Relaxed structures from a DFT study of these cases:
- tetrakis(ethylmethylamido)hafnium adsorbed on a disordered RuO2 layer on Ru(0001), with 3.8 OH per nm² (a model of ruthenium's native oxide)
- the reaction Hf(NEtMe)4 → C12H31HfN4* + H* (by C-H scission; Hf(NEtMe)4 = tetrakis(ethylmethylamido)hafnium) on a disordered RuO2 layer on Ru(0001), with 3.8 OH per nm² (a model of ruthenium's native oxide)
- the reaction O-H* + Hf(NEtMe)4 → O-Hf(NEtMe)3* + HNEtMe (Hf(NEtMe)4 = tetrakis(ethylmethylamido)hafnium) on a disordered RuO2 layer on Ru(0001), with 3.8 OH per nm² (a model of ruthenium's native oxide)

They can include metastable forms and reference structures, such as a clean host or a free molecule. Learned potentials proposed many of the starting structures, and made any amorphous part.

A slab (C12H38HfN4O35Ru91, net moment 3.7 μB), relaxed in r2SCAN+rVV10 with the first 25 atoms held:
181
Lattice="13.485 0 0 -6.7425 11.6784 0 0 0 32.5" pbc="T T F"
Ru 1.348 0.779 6
Ru 4.045 0.779 6
Ru 6.742 0.779 6
Ru 9.44 0.779 6
Ru 12.136 0.779 6
Ru 0 3.114 6
Ru 2.697 3.114 6
Ru 5.394 3.114 6
Ru 8.091 3.114 6
Ru 10.788 3.114 6
Ru -1.348 5.45 6
Ru 1.348 5.45 6
Ru 4.045 5.45 6
Ru 6.742 5.45 6
Ru 9.44 5.45 6
Ru -2.697 7.786 6
Ru 0 7.786 6
Ru 2.697 7.786 6
Ru 5.394 7.786 6
Ru 8.091 7.786 6
Ru -4.045 10.121 6
Ru -1.348 10.121 6
Ru 1.348 10.121 6
Ru 4.045 10.121 6
Ru 6.742 10.121 6
Ru 5.387 1.561 8.031
Ru 1.339 3.898 8.025
Ru 4.035 3.901 8.041
Ru 9.432 3.88 8.013
Ru -2.68 6.226 8.022
Ru -0.018 6.245 8.034
Ru -4.043 8.545 8.041
Ru -1.347 8.57 8.049
Ru 1.354 8.567 8.035
Ru 6.744 8.558 8.018
Ru -5.373 10.917 8.039
Ru -2.701 10.89 8.039
Ru 0.007 1.536 8.069
Ru 8.098 1.548 8.066
Ru 10.783 1.545 8.072
Ru 2.665 1.566 8.074
Ru -1.359 3.895 8.056
Ru 6.745 3.882 8.062
Ru 2.73 6.236 8.052
Ru 5.411 6.209 8.075
Ru 8.074 6.238 8.055
Ru 4.073 8.59 8.067
Ru -0.001 10.894 8.057
Ru 2.715 10.888 8.103
Ru 5.393 10.914 8.069
Ru 9.438 5.42 10.035
Ru 1.345 5.528 10.028
Ru 6.684 0.754 10.112
Ru 4.034 0.871 10.1
Ru 5.388 3.088 10.108
Ru 8.093 3.059 10.113
Ru 10.742 3.094 10.056
Ru -0.03 3.188 10.074
Ru 2.601 3.169 10.141
Ru 6.774 5.361 10.147
Ru -2.688 7.739 10.088
Ru 5.429 7.697 10.146
Ru -0.016 7.799 10.109
Ru 2.775 7.793 10.098
Ru 8.165 7.781 10.128
Ru 1.251 10.031 10.143
Ru -3.989 10.065 10.105
Ru 6.823 10.254 10.064
Ru 1.309 0.831 10.232
Ru 12.164 0.811 10.183
Ru 9.434 0.853 10.2
Ru -1.302 5.438 10.165
Ru 4.101 5.454 10.16
Ru -1.3 10.127 10.154
Ru 4.257 10.053 10.283
O 2.613 10.772 11.382
O -0.593 4.269 11.762
O -2.713 9.892 11.822
O 6.582 0.564 12.036
O 3.987 1.308 11.976
O 8.886 2.181 11.952
O 9.497 5.113 11.953
O 1.188 6.104 11.992
O 2.238 3.481 12.111
O 5.691 7.396 12.05
O 8.452 7.659 12.127
O 2.996 7.973 12.066
O 11.895 1.112 12.206
Ru 6.819 8.93 12.247
O 5.082 9.969 12.238
O 1.297 1.027 12.265
Ru 4.107 3.273 12.341
O 6.884 4.804 12.281
Ru -3.917 11.507 12.348
O 4.153 5.291 12.405
Ru 6.53 11.366 12.379
Ru 6.859 2.463 12.453
Ru -2.998 8.048 12.632
Ru -2.16 5.51 12.7
Ru -0.276 7.51 12.667
Ru 1.7 9.382 12.658
Ru -0.799 10.437 12.789
O -5.397 10.26 12.913
Ru 0.857 4.573 13.155
O 10.997 3.69 13.315
Ru 8.247 5.873 13.253
Ru 2.663 6.458 13.26
O 5.334 2.731 13.545
Ru 5.788 5.987 13.48
O -1.433 8.706 13.6
Ru 12.068 2.104 13.814
Ru 9.313 2.79 13.773
O -0.549 5.845 13.771
O -3.393 6.546 13.818
O 1.306 7.841 13.813
O 0.772 10.557 13.806
O -2.432 11.26 13.868
O 0.119 3.032 14.044
H 4.564 0.481 14.131
H 7.744 0.768 14.116
O 7.648 1.737 14.232
O 8.425 4.292 14.344
O 7.124 7.05 14.335
O 12.906 0.299 14.393
O 4.268 6.977 14.388
O 2.16 5.037 14.655
H 5.476 11.433 14.799
O 10.548 1.925 14.89
H 6.475 4.166 14.938
O 5.718 4.778 14.948
H 3.54 2.031 15.232
H 1.61 5.462 15.405
H 4.192 6.784 15.368
H 2.658 8.761 15.744
H 1.983 2.621 15.799
H -0.726 7.033 15.85
C 2.961 2.267 16.128
H -0.789 4.792 16.073
H 3.977 4.144 16.231
H 0.708 7.966 16.172
H 5.119 8.648 16.206
C 0.04 7.225 16.609
H 3.215 10.211 16.581
H 2.83 1.343 16.693
H 6.273 6.547 16.723
C 3.076 9.132 16.683
N 0.786 5.976 16.842
C 3.705 3.337 16.923
H 0.409 3.905 17.035
C -0.141 4.844 16.958
C 4.388 8.445 17.002
N 4.24 7 17.163
H 4.663 2.926 17.284
C 5.534 6.406 17.521
H 2.338 8.978 17.477
H -1.196 8.695 17.584
H 5.443 5.329 17.683
H -0.794 4.931 17.836
Hf 2.622 5.882 17.856
C -0.618 7.809 17.856
H 4.821 8.869 17.923
N 2.956 3.9 18.044
H -1.301 7.099 18.326
H 5.926 6.862 18.441
H 0.132 8.101 18.595
H 1.916 2.171 18.685
C 2.61 2.934 19.06
H 3.503 2.41 19.432
N 2.243 6.625 19.692
H 3.599 8.219 19.689
H 0.681 5.253 19.823
H 2.134 3.425 19.909
C 2.844 7.772 20.338
C 1.132 6.048 20.435
H 0.34 6.801 20.571
H 2.091 8.543 20.561
H 3.338 7.512 21.281
H 2.348 4.772 21.701
C 1.518 5.474 21.795
H 0.67 4.952 22.242
H 1.821 6.262 22.486

A slab (C12H38HfN4O35Ru91, net moment 4.7 μB), relaxed in r2SCAN+rVV10 with the first 25 atoms held:
181
Lattice="13.485 0 0 -6.7425 11.6784 0 0 0 32.5" pbc="T T F"
Ru 1.348 0.779 6
Ru 4.045 0.779 6
Ru 6.742 0.779 6
Ru 9.44 0.779 6
Ru 12.136 0.779 6
Ru 0 3.114 6
Ru 2.697 3.114 6
Ru 5.394 3.114 6
Ru 8.091 3.114 6
Ru 10.788 3.114 6
Ru -1.348 5.45 6
Ru 1.348 5.45 6
Ru 4.045 5.45 6
Ru 6.742 5.45 6
Ru 9.44 5.45 6
Ru -2.697 7.786 6
Ru 0 7.786 6
Ru 2.697 7.786 6
Ru 5.394 7.786 6
Ru 8.091 7.786 6
Ru -4.045 10.121 6
Ru -1.348 10.121 6
Ru 1.348 10.121 6
Ru 4.045 10.121 6
Ru 6.742 10.121 6
Ru 5.39 1.558 8.037
Ru 1.34 3.894 8.029
Ru 4.033 3.901 8.044
Ru 6.743 3.886 8.036
Ru 9.44 3.886 8.014
Ru -2.675 6.222 8.029
Ru -0.026 6.242 8.039
Ru 2.727 6.236 8.048
Ru -4.042 8.546 8.034
Ru -1.343 8.571 8.042
Ru 1.354 8.567 8.031
Ru 6.742 8.559 8.017
Ru -5.376 10.916 8.035
Ru -2.705 10.891 8.039
Ru 0.005 1.54 8.07
Ru 8.099 1.543 8.07
Ru 10.781 1.54 8.081
Ru 2.673 1.565 8.076
Ru -1.356 3.902 8.062
Ru 5.408 6.215 8.068
Ru 8.077 6.235 8.052
Ru 4.071 8.591 8.065
Ru -0.004 10.895 8.061
Ru 2.713 10.891 8.1
Ru 5.389 10.916 8.069
Ru 9.436 5.42 10.043
Ru 1.339 5.517 10.023
Ru 6.691 0.75 10.132
Ru 4.042 0.863 10.118
Ru 5.391 3.091 10.091
Ru 8.129 3.058 10.097
Ru 10.746 3.092 10.065
Ru -0.031 3.177 10.079
Ru 2.627 3.174 10.14
Ru 4.099 5.445 10.149
Ru 6.769 5.361 10.128
Ru -2.688 7.738 10.078
Ru 5.422 7.696 10.141
Ru -0.016 7.801 10.11
Ru 2.774 7.787 10.1
Ru 8.166 7.779 10.116
Ru 1.245 10.027 10.138
Ru -4.002 10.064 10.098
Ru 6.822 10.256 10.06
Ru 1.313 0.821 10.207
Ru 12.176 0.82 10.194
Ru 9.419 0.86 10.23
Ru -1.311 5.447 10.237
Ru -1.311 10.126 10.156
Ru 4.245 10.052 10.28
O 2.586 10.752 11.391
O -0.676 4.195 11.79
O -2.756 9.826 11.814
O 8.789 2.313 11.91
O 3.997 1.29 12.005
O 9.458 5.086 11.964
O 1.157 6.026 11.981
O 5.658 7.389 12.039
O 6.606 0.628 12.086
O 2.264 3.435 12.098
O 8.457 7.654 12.111
O 2.968 7.903 12.077
O 1.306 0.99 12.244
O 11.967 1.151 12.203
O 6.828 4.813 12.227
Ru 6.812 8.918 12.232
O 5.072 9.956 12.206
Ru -3.92 11.477 12.341
Ru 6.853 2.556 12.369
Ru 4.141 3.206 12.399
O 4.131 5.243 12.394
Ru 6.515 11.363 12.377
Ru -0.317 7.39 12.637
Ru -2.995 7.972 12.618
Ru 1.64 9.306 12.621
Ru -2.223 5.363 12.783
Ru -0.856 10.419 12.754
O -5.417 10.249 12.905
Ru 0.848 4.478 13.132
Ru 8.183 5.875 13.219
Ru 2.626 6.39 13.238
Ru 5.725 5.983 13.463
O -1.427 8.658 13.549
O 5.446 2.704 13.624
O 10.87 3.58 13.601
O 0.715 10.508 13.74
O -0.57 5.745 13.8
O -3.445 6.505 13.832
O 1.235 7.776 13.791
Ru 12.074 2.02 13.919
O 0.153 2.968 13.934
O -2.474 11.225 13.871
H 4.531 0.454 14.096
H 7.74 0.53 14.181
Ru 9.097 2.724 14.158
O 8.309 4.37 14.285
O 7.086 7.054 14.291
H 3.065 10.423 14.297
O 12.918 0.248 14.394
O 10.379 1.241 14.403
H 4.435 9.33 14.401
O 4.216 6.908 14.454
O 2.263 4.831 14.583
O 7.937 1.24 14.829
H 5.771 3.933 14.792
H 5.456 11.455 14.897
O 5.627 4.867 15.023
C 3.662 9.819 15.002
H 4.182 6.346 15.246
H 1.806 5.158 15.369
H 3.015 9.036 15.414
H -1.381 4.168 15.578
H 6.302 0.177 15.754
H 6.093 9.728 15.956
N 4.237 10.691 16.021
H 11.924 2.458 16.109
H -0.621 10.146 16.126
N 9.285 2.834 16.219
Hf 9.505 0.523 16.289
C -1.735 3.52 16.374
H 10.011 4.797 16.382
H 7.196 2.575 16.482
C -0.287 11.112 16.535
H 7.737 4.256 16.58
C 10.287 3.79 16.721
C 5.349 10.04 16.707
C 7.998 3.224 16.83
N 1.134 11.038 16.845
H 4.484 8.06 16.918
H 1.121 8.945 17.112
H -1.09 3.676 17.241
H 5.845 10.774 17.345
H -2.215 11.507 17.412
C 4.989 8.807 17.531
C 1.423 9.861 17.643
C -1.169 11.488 17.726
H 12.086 1.043 17.822
H 10.177 3.784 17.812
H 8.083 3.133 17.917
H 5.902 8.351 17.919
H 2.488 9.797 17.86
H 5.833 0.802 18.102
N 10.066 0.847 18.279
H 4.345 9.057 18.376
H -1.084 10.776 18.548
H 0.891 9.871 18.604
C 11.425 1.137 18.69
H 8.099 0.949 18.982
H 11.5 2.189 19.021
C 9.12 1.017 19.359
H 5.105 10.873 19.56
C 11.958 0.249 19.815
H 9.249 1.989 19.862
H 13.017 0.455 19.982
H 9.229 0.242 20.13
H 11.433 0.432 20.752

A slab (C12H38HfN4O35Ru91, net moment 0.2 μB), relaxed in r2SCAN+rVV10 with the first 25 atoms held:
181
Lattice="13.485 0 0 -6.7425 11.6784 0 0 0 32.5" pbc="T T F"
Ru 1.348 0.779 6
Ru 4.045 0.779 6
Ru 6.742 0.779 6
Ru 9.44 0.779 6
Ru 12.136 0.779 6
Ru 0 3.114 6
Ru 2.697 3.114 6
Ru 5.394 3.114 6
Ru 8.091 3.114 6
Ru 10.788 3.114 6
Ru -1.348 5.45 6
Ru 1.348 5.45 6
Ru 4.045 5.45 6
Ru 6.742 5.45 6
Ru 9.44 5.45 6
Ru -2.697 7.786 6
Ru 0 7.786 6
Ru 2.697 7.786 6
Ru 5.394 7.786 6
Ru 8.091 7.786 6
Ru -4.045 10.121 6
Ru -1.348 10.121 6
Ru 1.348 10.121 6
Ru 4.045 10.121 6
Ru 6.742 10.121 6
Ru 5.385 1.563 8.031
Ru -1.36 3.898 8.049
Ru 1.34 3.908 8.028
Ru 4.036 3.901 8.039
Ru 9.43 3.88 8.014
Ru -2.677 6.226 8.023
Ru -0.011 6.245 8.049
Ru 2.722 6.226 8.047
Ru -4.042 8.545 8.042
Ru 1.349 8.569 8.029
Ru 6.747 8.556 8.019
Ru -5.375 10.919 8.042
Ru -2.701 10.888 8.04
Ru 0.006 1.532 8.063
Ru 8.096 1.55 8.068
Ru 10.777 1.547 8.07
Ru 2.663 1.562 8.071
Ru 6.743 3.881 8.061
Ru 5.409 6.209 8.073
Ru 8.073 6.239 8.055
Ru -1.34 8.568 8.054
Ru 4.076 8.592 8.064
Ru -0.003 10.892 8.062
Ru 2.711 10.89 8.101
Ru 5.387 10.914 8.065
Ru 9.437 5.423 10.027
Ru 6.681 0.759 10.11
Ru 4.028 0.876 10.101
Ru 5.387 3.087 10.113
Ru 8.094 3.059 10.118
Ru 10.741 3.098 10.052
Ru -0.036 3.178 10.059
Ru 2.591 3.156 10.124
Ru 6.775 5.364 10.145
Ru 1.362 5.53 10.062
Ru -2.683 7.743 10.09
Ru 5.435 7.704 10.141
Ru 0.011 7.795 10.141
Ru 2.758 7.796 10.07
Ru 8.169 7.782 10.135
Ru 1.248 10.03 10.149
Ru -4 10.072 10.104
Ru 6.812 10.246 10.055
Ru 1.302 0.831 10.246
Ru 12.155 0.804 10.166
Ru 9.426 0.856 10.202
Ru -1.295 5.434 10.176
Ru 4.098 5.462 10.155
Ru -1.305 10.119 10.166
Ru 4.246 10.059 10.276
O 2.595 10.791 11.388
O -0.657 4.171 11.751
O -2.68 9.946 11.825
O 9.492 5.094 11.929
O 6.552 0.624 12.044
O 3.987 1.322 11.981
O 8.825 2.227 11.978
O 2.98 8.073 12.012
O 2.209 3.436 12.111
O 1.336 5.976 12.076
O 5.722 7.396 12.056
O 11.86 1.109 12.188
O 8.426 7.67 12.165
Ru 6.817 8.955 12.241
O 5.078 9.977 12.228
O 1.273 1.047 12.281
Ru 4.087 3.288 12.332
O 6.895 4.829 12.291
Ru -3.93 11.523 12.339
O 4.175 5.325 12.357
Ru 6.519 11.384 12.374
Ru 6.827 2.529 12.488
Ru -2.986 8.079 12.597
Ru -2.169 5.457 12.682
Ru -0.129 7.403 12.661
Ru 1.685 9.438 12.688
Ru -0.798 10.516 12.791
O -5.402 10.277 12.917
Ru 0.778 4.381 13.134
Ru 8.272 5.89 13.242
Ru 2.841 6.603 13.293
O 10.967 3.683 13.385
O -1.354 8.676 13.436
Ru 5.801 6.036 13.464
O 5.27 2.765 13.624
O -0.531 5.764 13.746
Ru 12.011 2.051 13.832
Ru 9.257 2.803 13.809
O -3.368 6.56 13.771
O 0.743 10.605 13.839
O 1.388 7.877 13.863
O -2.449 11.279 13.892
H 4.531 0.507 14.147
H 7.68 0.798 14.133
O 0.043 2.985 14.191
O 7.578 1.765 14.266
O 4.336 7.023 14.306
O 12.807 0.224 14.389
O 8.399 4.374 14.499
O 2.271 4.979 14.463
O 7.226 6.87 14.626
H 5.635 3.893 14.736
H 5.34 11.348 14.711
O 10.453 1.848 14.867
O 5.834 4.805 15.04
H 1.867 5.283 15.286
H -4.57 8.171 15.407
H -2.88 5.387 15.531
H 5.384 7.012 15.883
H -2.228 7.499 16
H -2.442 9.243 16.047
H 4.499 9.211 15.969
H -2.203 3.879 16.158
Hf 7.515 5.376 16.301
H 7.223 2.786 16.391
C -2.747 4.792 16.428
H 4.695 2.826 16.459
C -4.253 8.168 16.451
C -2.733 8.307 16.528
H 5.407 1.227 16.722
N 5.59 6.884 16.875
H 6.759 8.592 16.929
H -4.691 9.069 16.914
N 9.469 4.478 17.041
H 3.468 6.841 17.043
C 4.721 9.246 17.041
C 5.3 2.229 17.143
H -2.106 5.349 17.126
H 4.283 5.264 17.096
N 8.653 7.001 17.102
C 6.679 2.857 17.347
H 5.041 10.259 17.294
C 4.347 6.304 17.411
C 5.828 8.253 17.378
H 9.67 1.824 17.562
H -2.375 8.335 17.559
H 3.793 9.047 17.579
H 11.29 2.466 17.842
N 6.666 4.243 17.793
H 4.759 2.138 18.087
H 7.257 2.235 18.052
C 10.27 2.447 18.226
C 9.668 3.854 18.333
H 4.354 6.352 18.499
C 8.838 7.03 18.533
H 5.984 8.196 18.46
H 8.71 3.8 18.847
H -3.594 6.893 18.823
H 10.341 4.48 18.942
H 8.269 6.233 19.018
H 8.512 7.994 18.952
C 6.155 4.411 19.123
H 10.288 1.989 19.217
H 5.101 4.117 19.226
H 6.232 5.454 19.436
H 6.722 3.803 19.851

A slab (C12H38HfN4O35Ru91, net moment 2 μB), relaxed in r2SCAN+rVV10 with the first 25 atoms held:
181
Lattice="13.485 0 0 -6.7425 11.6784 0 0 0 32.5" pbc="T T F"
Ru 1.348 0.779 6
Ru 4.045 0.779 6
Ru 6.742 0.779 6
Ru 9.44 0.779 6
Ru 12.136 0.779 6
Ru 0 3.114 6
Ru 2.697 3.114 6
Ru 5.394 3.114 6
Ru 8.091 3.114 6
Ru 10.788 3.114 6
Ru -1.348 5.45 6
Ru 1.348 5.45 6
Ru 4.045 5.45 6
Ru 6.742 5.45 6
Ru 9.44 5.45 6
Ru -2.697 7.786 6
Ru 0 7.786 6
Ru 2.697 7.786 6
Ru 5.394 7.786 6
Ru 8.091 7.786 6
Ru -4.045 10.121 6
Ru -1.348 10.121 6
Ru 1.348 10.121 6
Ru 4.045 10.121 6
Ru 6.742 10.121 6
Ru 5.387 1.56 8.027
Ru 1.337 3.898 8.028
Ru 4.037 3.903 8.04
Ru 6.739 3.883 8.046
Ru 9.432 3.883 8.017
Ru -2.68 6.224 8.025
Ru -0.018 6.243 8.037
Ru -4.043 8.543 8.042
Ru -1.346 8.568 8.048
Ru 1.354 8.566 8.036
Ru 6.745 8.558 8.021
Ru -5.373 10.915 8.04
Ru -2.703 10.888 8.037
Ru 0.003 1.54 8.069
Ru 8.097 1.55 8.061
Ru 10.786 1.541 8.071
Ru 2.669 1.567 8.07
Ru -1.356 3.895 8.06
Ru 2.731 6.236 8.052
Ru 5.413 6.21 8.075
Ru 8.076 6.236 8.056
Ru 4.077 8.59 8.069
Ru 0 10.892 8.056
Ru 2.715 10.885 8.099
Ru 5.395 10.915 8.076
Ru 9.446 5.421 10.041
Ru 1.349 5.526 10.029
Ru 6.687 0.749 10.103
Ru 4.039 0.866 10.096
Ru 5.379 3.087 10.103
Ru 8.111 3.06 10.107
Ru 10.744 3.088 10.055
Ru -0.03 3.185 10.081
Ru 2.617 3.172 10.131
Ru 6.778 5.351 10.146
Ru -2.687 7.733 10.089
Ru -0.014 7.797 10.114
Ru 2.779 7.792 10.099
Ru 8.168 7.776 10.133
Ru 1.254 10.028 10.145
Ru -3.99 10.06 10.106
Ru 6.828 10.251 10.069
Ru 1.313 0.831 10.202
Ru 12.172 0.808 10.197
Ru 9.43 0.853 10.192
Ru -1.302 5.443 10.177
Ru 4.108 5.451 10.159
Ru 5.43 7.691 10.154
Ru -1.299 10.13 10.15
Ru 4.256 10.05 10.283
O 2.609 10.778 11.383
O -0.598 4.283 11.781
O -2.736 9.867 11.82
O 8.868 2.298 11.878
O 6.576 0.568 12.023
O 3.991 1.3 11.974
O 9.543 5.096 11.963
O 1.207 6.102 11.993
O 2.268 3.47 12.099
O 5.711 7.364 12.061
O 8.446 7.639 12.138
O 3.007 7.962 12.07
O 1.29 0.997 12.236
O 11.893 1.111 12.235
Ru 6.82 8.92 12.245
O 5.072 9.941 12.233
O 6.896 4.769 12.281
Ru -3.92 11.498 12.346
Ru 4.134 3.24 12.358
O 4.176 5.27 12.408
Ru 6.509 11.352 12.394
Ru 6.867 2.456 12.45
Ru -3.003 8.023 12.633
Ru -2.133 5.501 12.742
Ru -0.261 7.498 12.677
Ru 1.704 9.376 12.661
Ru -0.822 10.422 12.763
O -5.406 10.253 12.909
Ru 0.878 4.559 13.143
Ru 2.686 6.452 13.246
Ru 8.263 5.825 13.254
O 11.062 3.721 13.496
Ru 5.813 5.967 13.488
O 5.354 2.674 13.606
O -1.435 8.695 13.589
Ru 9.43 2.728 13.827
O -0.51 5.845 13.805
O -3.392 6.533 13.839
O 1.316 7.839 13.821
O 0.747 10.568 13.778
Ru 12.123 2.078 13.873
O -2.431 11.269 13.856
H 7.798 0.675 13.982
O 0.191 2.992 13.961
H 4.579 0.501 14.063
O 7.758 1.643 14.161
H 3.563 10.457 14.214
O 8.487 4.248 14.316
O 12.956 0.297 14.389
O 4.306 6.986 14.428
O 7.183 6.963 14.379
O 2.288 4.917 14.607
H 5.659 3.888 14.733
O 5.695 4.819 15.026
H 5.548 11.523 14.974
O 10.678 1.918 15.147
H 4.245 6.515 15.274
C 3.25 10.548 15.275
H 2.466 11.318 15.306
H 1.831 5.27 15.382
H 5.591 9.356 15.375
H 2.766 9.606 15.562
N 4.363 10.883 16.148
H 7.36 3.326 16.241
H 10.227 4.303 16.169
H -0.479 2.499 16.362
C 5.243 9.736 16.35
H 8.021 5.388 16.656
H 4.661 8.906 16.784
H 7.013 10.881 16.814
H 7.453 1.676 16.927
Hf 10.619 0.994 17.106
C 7.755 2.713 17.06
N 9.183 2.812 17.131
C 9.745 4.155 17.148
C 6.429 10.059 17.234
H 7.079 9.187 17.314
H 0.747 1.843 17.435
C -0.218 2.367 17.414
C 8.803 5.315 17.413
H 9.379 6.241 17.379
H 2.803 9.887 17.723
H -0.075 3.368 17.838
H 10.574 4.142 17.869
H 7.303 3.105 17.983
N 12.241 1.609 18.122
H 1.15 10.371 18.134
H 6.102 10.344 18.237
H 8.339 5.241 18.399
C 2.205 10.441 18.442
N 9.397 0.147 18.551
H 7.599 1.025 19.235
H 0.095 0.652 19.416
H 2.29 9.932 19.412
C 12.659 1.253 19.473
H 9.468 2.802 19.46
C 8.614 0.796 19.6
H 11.889 0.611 19.905
H 0.293 3.03 20.06
C 9.237 2.041 20.206
H 8.467 0.07 20.413
C -0.574 2.452 20.382
H -1.439 3.118 20.398
H 10.161 1.797 20.73
H 8.548 2.486 20.927
H -0.382 2.115 21.403

A slab (C12H38HfN4O35Ru91, net moment 8.9 μB), relaxed in r2SCAN+rVV10 with the first 25 atoms held:
181
Lattice="13.485 0 0 -6.7425 11.6784 0 0 0 32.5" pbc="T T F"
Ru 1.348 0.779 6
Ru 4.045 0.779 6
Ru 6.742 0.779 6
Ru 9.44 0.779 6
Ru 12.136 0.779 6
Ru 0 3.114 6
Ru 2.697 3.114 6
Ru 5.394 3.114 6
Ru 8.091 3.114 6
Ru 10.788 3.114 6
Ru -1.348 5.45 6
Ru 1.348 5.45 6
Ru 4.045 5.45 6
Ru 6.742 5.45 6
Ru 9.44 5.45 6
Ru -2.697 7.786 6
Ru 0 7.786 6
Ru 2.697 7.786 6
Ru 5.394 7.786 6
Ru 8.091 7.786 6
Ru -4.045 10.121 6
Ru -1.348 10.121 6
Ru 1.348 10.121 6
Ru 4.045 10.121 6
Ru 6.742 10.121 6
Ru 5.389 1.558 8.029
Ru 1.342 3.894 8.032
Ru 6.751 3.879 8.04
Ru 9.43 3.88 8.02
Ru -2.674 6.225 8.022
Ru -0.024 6.241 8.038
Ru 2.724 6.239 8.048
Ru 8.083 6.246 8.035
Ru -4.044 8.548 8.043
Ru -1.349 8.569 8.045
Ru 1.351 8.567 8.035
Ru 6.744 8.559 8.021
Ru -5.373 10.916 8.036
Ru -2.706 10.892 8.04
Ru 0.005 1.54 8.071
Ru 8.1 1.542 8.073
Ru 10.783 1.535 8.08
Ru 2.674 1.568 8.074
Ru -1.358 3.897 8.063
Ru 4.038 3.901 8.06
Ru 5.397 6.223 8.055
Ru 4.071 8.594 8.069
Ru -0.005 10.894 8.063
Ru 2.713 10.884 8.096
Ru 5.392 10.918 8.075
Ru 9.439 5.427 10.019
Ru 1.339 5.52 10.025
Ru 6.69 0.756 10.118
Ru 4.046 0.867 10.11
Ru 8.101 3.044 10.122
Ru 5.394 3.095 10.09
Ru 10.732 3.087 10.067
Ru -0.029 3.18 10.08
Ru 6.76 5.397 10.076
Ru 4.089 5.461 10.143
Ru -2.696 7.727 10.086
Ru 5.415 7.704 10.149
Ru -0.023 7.8 10.111
Ru 2.77 7.793 10.102
Ru 8.158 7.778 10.134
Ru 1.244 10.027 10.142
Ru -3.986 10.058 10.108
Ru -1.311 10.127 10.149
Ru 6.827 10.255 10.063
Ru 1.32 0.831 10.205
Ru 12.181 0.82 10.203
Ru 9.427 0.861 10.226
Ru 2.624 3.172 10.152
Ru -1.311 5.442 10.21
Ru 4.248 10.061 10.284
O 2.591 10.743 11.394
O -0.641 4.212 11.781
O -2.792 9.794 11.842
O 8.963 2.16 11.881
O 9.476 5.042 11.919
O 4.019 1.301 11.987
O 1.152 6.049 11.984
O 6.608 0.601 12.072
O 2.295 3.44 12.121
O 6.726 5.032 12.057
O 5.622 7.449 12.074
O 2.963 7.915 12.085
O 1.325 1.01 12.233
O 11.963 1.147 12.217
O 8.432 7.622 12.158
Ru 6.81 8.944 12.244
O 5.081 9.987 12.224
Ru -3.902 11.497 12.345
Ru 4.181 3.232 12.384
O 4.109 5.275 12.361
Ru 6.532 11.38 12.377
Ru 7.019 2.462 12.54
Ru 1.653 9.317 12.637
Ru -2.201 5.376 12.75
Ru -0.325 7.419 12.657
Ru -3.027 7.935 12.654
Ru -0.87 10.379 12.745
O -5.397 10.26 12.898
Ru 0.861 4.495 13.136
Ru 8.151 5.788 13.142
Ru 2.617 6.398 13.245
Ru 5.709 6.022 13.445
O 5.433 2.629 13.62
O 10.937 3.62 13.559
O -1.458 8.647 13.589
O 7.974 3.875 13.744
O -0.565 5.766 13.792
O -3.463 6.406 13.829
O 1.235 7.794 13.815
O 0.708 10.511 13.754
Ru 12.073 2.026 13.947
O -2.439 11.258 13.863
H 4.596 0.492 14.028
O 0.156 2.997 13.966
Ru 9.344 2.539 14.058
H 7.791 0.412 14.241
O 13.071 0.291 14.42
O 7.159 6.885 14.365
O 10.482 1.02 14.535
O 4.199 6.921 14.476
H 3.411 10.261 14.462
O 2.257 4.851 14.601
H 5.648 3.907 14.687
O 7.964 1.204 14.806
H 4.964 9.569 14.91
H 5.66 11.44 14.881
O 5.534 4.84 14.952
H 4.161 6.323 15.243
C 3.96 9.805 15.301
H 1.79 5.187 15.377
H 3.494 8.84 15.515
H 10.664 4.599 15.679
H 0.674 8.964 15.826
H 6.208 0.59 16.021
H -1.332 2.4 15.962
N 9.408 2.938 16.086
H 8.026 4.571 16.094
H 7.293 2.972 16.157
H -1.128 10.608 16.164
Hf 9.377 0.553 16.349
N 3.992 10.699 16.445
C 8.137 3.564 16.504
C 10.526 3.837 16.452
N 0.898 10.88 16.61
C -0.473 11.359 16.621
C -1.663 3.113 16.743
C 0.964 9.452 16.77
H -0.839 3.815 16.868
H 6.022 10.429 16.917
H 1.972 9.131 17.024
H 5.028 8.181 17.204
H 10.239 4.384 17.356
C 5.033 10.348 17.4
H 0.259 9.108 17.538
H 11.739 2.482 17.631
H 8.101 3.624 17.595
H 4.765 0.324 18.022
C 4.91 8.94 17.979
C -0.939 11.668 18.047
H 5.017 11.086 18.206
N 9.437 0.925 18.404
H 6.418 0.779 18.483
H 3.943 8.794 18.466
H 9.683 2.974 18.608
H 2.357 10.531 18.644
H 5.692 8.773 18.723
H -0.878 10.787 18.688
C 9.546 2.104 19.242
C 2.515 11.423 19.245
H 11.632 1.794 19.782
H 8.602 2.263 19.792
H 3.386 11.229 19.883
H 1.642 11.541 19.905
C 10.689 2.07 20.261
H 10.811 3.057 20.71
H 10.505 1.363 21.069
